First-principles data

Compound & Symmetry & Case & Method & Remark & Result \\
\hline
Ti$_7$CN$_6$ & R$\bar{3}$m & uniaxial strain ∥ [0001]: +1.2% & PET-OMat-S (machine-learned potential) & - & energy relative to the unstrained structure 1.590 meV atom⁻¹; uniaxial stress (tension positive) 4.429 GPa \\
Ba2ZrTiO6 & Pmm2 & -0.75% biaxial strain in the (001) plane & MACE-MPA-0 (machine-learned potential) & - & energy relative to the unstrained structure 1.523 meV atom⁻¹; mean in-plane normal stress in the tension-positive convention -2.265 GPa \\
V2TaNbO8 & Imm2 & -2.4% uniaxial strain along [010], other dimensions held & PET-OMat-S (machine-learned potential) & - & energy relative to the unstrained structure 9.324 meV atom⁻¹; uniaxial stress (tension positive) -11.04 GPa \\
Hf$_2$Zr$_2$S$_3$Se$_5$ & P3m1 & under biaxial strain of +1% in the (0001) plane & MACE-MPA-0+D3(BJ) (machine-learned potential) & - & energy relative to the unstrained structure 2.016 meV atom⁻¹; mean in-plane normal stress in the tension-positive convention 1.355 GPa \\
Ca$_2$Br$_3$Cl & Pm & uniaxial strain ∥ [001]: +2.4% & MACE-MPA-0 (machine-learned potential) & - & energy relative to the unstrained structure 1.017 meV atom⁻¹; uniaxial stress (tension positive) 0.436 GPa \\
CoPd$_3$Si$_4$ & Pm & under biaxial strain of +1.2% in the (001) plane & PBE & doubtful: it includes the strain energy of another functional's geometry & energy relative to the unstrained structure -2.762 meV atom⁻¹ \\
Zn$_4$SnSiO$_8$ & I$\bar{4}$ & under biaxial strain of -1.5% in the (110) plane & rigid-ion Morse (force field) & - & energy relative to the unstrained structure 3.116 meV atom⁻¹; mean in-plane normal stress in the tension-positive convention -2.681 GPa \\
YGa$_2$Al$_3$N$_6$ & P3m1 & under biaxial strain of +1% in the (11$\bar{2}$0) plane & PBE & - & energy relative to the unstrained structure 2.427 meV atom⁻¹; mean in-plane normal stress in the tension-positive convention 3.294 GPa \\